ordered InP$_{0.8}$Sb$_{0.2}$ in I$\bar{4}$m2 (+1.5% uniaxial deformation along [001], cell otherwise fixed) was studied in r2SCAN, where its elastic strain energy equals 1.674 meV atom⁻¹ and its uniaxial tensile stress (negative in compression) equals 1.350 GPa.

CuAg$_5$Sn$_2$ in Pm ([001] axis strained uniaxially by -1.5%) was studied in PET-OMat-S (machine-learned potential) (remark: doubtful: this method may have relaxed the cell to another structure than the given one), where its elastic strain energy equals -0.079 meV atom⁻¹ and its uniaxial tensile stress (negative in compression) equals -0.221 GPa.